crystal  case  functional  remark  co-adsorption energy of both molecules before reaction (negative if bound) [eV]
α-cristobalite SiO2(101) at a single-silanol coverage of 4.9 groups/nm²  etch step (*O)SiCl3 + HCl(g) + H2O(g) → *OH + H2O(g) + SiCl4(g) (HCl breaking the last Si-O back bond, with H2O as the proton's relay; once the site has reacted with 2 HCl), computational cell spanning 1.63 nm² in the surface plane  r2SCAN+rVV10  not checked against measurements; a proton is already shared or passed in the adsorbed state; other bonds change too  -1.42